DFT results

Calculations on Sm₂Te₃ (samarium(III) telluride) [#62] with PET-OMat-S (machine-learned potential) yield a formation energy of -1.45 eV/atom.
Calculations on InAlSb2 [F-43m] with PET-OMat-S (machine-learned potential) yield a formation energy of -0.11 eV/atom.
Calculations on MgZrS3 [P1] with MACE-MPA-0 (machine-learned potential) yield a formation energy of -1.39 eV/atom.
Calculations on NiCoGeSi [#31] with vdW-DF2 (remark: doubtful: it includes the strain energy of another functional's geometry) yield a formation energy of 0.04 eV/atom.
With MACE-MPA-0 (machine-learned potential), we obtain for Na4SnO4 [P-1] a formation energy of -1.69 eV/atom.
Calculations on Hg₄TeO₇ [#216] with SevenNet-l3i5 (machine-learned potential) yield a formation energy of -0.28 eV/atom.
With r²SCAN, we obtain for SrK₃ [#221] a formation energy of 0.12 eV/atom.
With RPBE, we obtain for WTaC [#156] a formation energy of -0.36 eV/atom.
Calculations on AlGaNAs [#156] with SCAN (remark: doubtful: it includes the strain energy of another functional's geometry) yield a formation energy of -0.45 eV/atom.
Calculations on WCeBa₂S₆ [#123] with SevenNet-0 (machine-learned potential) yield a formation energy of -1.38 eV/atom.
Calculations on AlInBN₃ [#156] with PBEsol yield a formation energy of -0.42 eV/atom.
With PBE, we obtain for Li₂HOI [#62] a formation energy of -1.51 eV/atom.